DFT results

Within r²SCAN, a (0001) film of Pt2In3 (about 11 Å thick) is found to have a density of states within about 0.2 eV of the Fermi level of 0.306 states/eV per atom.
Within MS-B86bl, tungsten arsenide (WAs₂) in Cmc2₁ is found to have a density of states within about 0.2 eV of the Fermi level of 0.203 states/eV per atom.
Within r²SCAN, the (111) surface of UGe3 in Pm-3m (7.2 Å film) is found to have a density of states within about 0.2 eV of the Fermi level of 1.248 states/eV per atom.
Within r2SCAN+D3(BJ)-ATM, the (010) face of Ag-Cu-Au-Sn compound AgCu₃Au₄Sn₄ in C2/m (slab thickness = 19.6 Å) (remark: doubtful: the k-mesh, or the interpolation on it, may be too coarse) is found to have a density of states within about 0.2 eV of the Fermi level of 0.416 states/eV per atom.
The (010) face of Pt-Ni-Al compound PtNi₅Al₆ in Cmmm (slab thickness = 6.2 Å) was studied in r²SCAN, where its density of states within about 0.2 eV of the Fermi level equals 0.422 states/eV per atom.
Within r²SCAN, the (110) face of Pd-Ni-Cu compound Pd₃NiCu₂ in P4/mmm (slab thickness = 4.1 Å) is found to have a density of states within about 0.2 eV of the Fermi level of 0.657 states/eV per atom, a spin polarisation near the Fermi level of -41.18 % and a largest spin moment on one atom of 1.253 μB.
Within HSEsol+SOC, a (100)-oriented film of Ni-Au compound NiAu₅ (approximately 13 Å in thickness, {100}-oriented with respect to the parent tetragonal axes) is found to have a density of states within about 0.2 eV of the Fermi level of 0.370 states/eV per atom.
The (001) surface of NiCuTe in P4/nmm (11.5 Å film) was studied in GGA-PBEsol, where its density of states within about 0.2 eV of the Fermi level equals 0.652 states/eV per atom.